First-principles data

S at the asymmetric 82° grain boundary (-1 3 -2)/(-1 0 1) in C54 TiSi2, lowest arrangement found, 4.97 solute atoms per nm², with a the shortest axis and c the longest by DFT (PBEsol) (remark: not checked against measurements; the solute changed the boundary's structure; counted from an added atom in the bulk, though it's lower there on a host's site; a lower structure may exist) → segregation energy from an interstitial site in bulk TiSi2 (negative if bound) (mean per solute atom) -2.48 eV
interstitial F at the metastable form of the coincidence interface of C54 TiSi2(001) with N-terminated TiN(111), 1 solute atom/1.38 nm², supercell matching 7:19 surface cells, rotation θ = 4.2°, ε(TiN) = -3.1%, -3.6%, with a < b < c by RPBE (remark: not checked against measurements; an idealized interface, with no sites tried inside the TiN; the clean interface may be only metastable) → energy of the solute at its most stable segregation site minus that at an interstitial site in bulk TiSi2 -2.98 eV